Computed values

formula & space group & case & functional & remark & valence angle ∠(C–F–Mg) [degrees] \\
\hline
4H-SiC & P63mc & Mg on Si's site next to interstitial F, 4H polytype, charge +1, C1 but nearly Cs symmetry, atom: the defect's F, with 1 C and 1 Mg as neighbours & DFT (r2SCAN) & the ground state's spin is unsure & 151 \\